| compound | symmetry | system | theory | remark | formation enthalpy [eV] |
|---|---|---|---|---|---|
| Sn3GeSi | Cm | Ge_Sn^{0} defect (site 5 of 6), 30-atom cell, from the pure elements | HSE | doubtful: it includes the strain energy of another functional's geometry | 0.10 |